formula  space group  method  result
Mg3InGa2  P4/mmm  r²SCAN  interband ε2 (0.5 eV) 25; interband ε2 (0.75 eV) 22; interband ε2 (1 eV) 33; interband ε2 (1.25 eV) 17; interband ε2 (1.5 eV) 11; interband ε2 (2 eV) 22
Co3Si  P6_3/mmc  r²SCAN  interband ε2 (3 eV) 13; interband ε2 (5 eV) 6.7
Sc6RhSn2  P-62m  r²SCAN  interband ε2 (0.5 eV) 49; interband ε2 (0.75 eV) 40; interband ε2 (1 eV) 30; interband ε2 (1.25 eV) 22; interband ε2 (1.5 eV) 14; interband ε2 (2 eV) 12
Sc3Au4Al2  C2/m  r²SCAN  interband ε2 (3 eV) 10; interband ε2 (5 eV) 8.9
Mg6GaBi  Amm2  r²SCAN  interband ε2 (3 eV) 7.4; interband ε2 (5 eV) 1.6
Ti2CrIr2AgAl2  P-4m2  r²SCAN  interband ε2 (3 eV) 17; interband ε2 (5 eV) 12
MgIn3Sn2  Cmmm  r²SCAN  interband ε2 (0.5 eV) 146; interband ε2 (0.75 eV) 121; interband ε2 (1 eV) 78; interband ε2 (1.25 eV) 51; interband ε2 (1.5 eV) 37; interband ε2 (2 eV) 19
Cu3Ag  C2/m  r²SCAN  interband ε2 (3 eV) 6.2; interband ε2 (5 eV) 4.8